Computed values

Formula & Symmetry & Case & Theory & Remark & Result \\
\hline
(100) tetragonal VMn2Al5 surface & I4/mmm, no. 139 & 9.5 Å thick & PBEsol & - & surface energy σ 2.0 J m⁻² \\
alpha-MoB2 & P6/mmm & Zr substituting for Mo, 25% Zr & PBEsol & - & density of states N(E) averaged over approximately EF ± 0.4 eV 0.399 states/eV per atom \\
orthorhombic ordered GaSb0.5As0.5 & Cmmm, no. 65 & - & WC & doubtful: it includes the strain energy of another functional's geometry & mixing energy relative to GaAs and GaSb in the P42/mnm structure 14.38 meV per atom \\
KCl3 & P-1 & - & HSE06 & - & calculated energy band gap 4.0 eV \\
(100) tetragonal ZrPS surface & P4/nmm, no. 129 & 7.1 Å thick & r2SCAN & - & surface energy σ 1.0 J m⁻² \\
monoclinic Cu2ZnSiSe2Te2 & C2, no. 5 & boron-on-silicon substitution, 1/4 substitution & MACE-MPA-0 (machine-learned potential) & - & energy of substitution 1.0 eV \\
La3CSb & P63/mmc & (10-10) surface, 6.0 Å film & HSE06 & - & calculated energy band gap 0.0 eV \\
tetragonal HfZr3NbN5 & I4mm, no. 107 & neutral hafnium-on-zirconium antisite defect (site 3 of 3), periodic cell with 50 atoms & HSE06 & doubtful: the cells may differ in a second way, such as a distortion that only some of them made, so their differences needn't come from the stated change & density of states N(E) averaged over approximately EF ± 0.4 eV 0.247 states/eV per atom \\
tetragonal ScRhPtSn & I-4m2, no. 119 & - & AM05 & - & density of states N(E) averaged over approximately EF ± 0.4 eV 0.507 states/eV per atom \\
trigonal RhAuSn2 & P-3m1, no. 164 & - & HSEsol & - & density of states N(E) averaged over approximately EF ± 0.4 eV 0.381 states/eV per atom \\
orthorhombic ordered In1.5Ga1.5S4 & Imm2, no. 44 & neutral vacant indium site (6-fold site), 28-atom supercell, referenced to the pure elements & r²SCAN+rVV10 & doubtful: it includes the strain energy of another functional's geometry & E_f 0.3 eV \\
NiCu3 & I4/mmm & (100) surface, 3.6 Å film & r2SCAN & - & surface energy σ 2.0 J m⁻² \\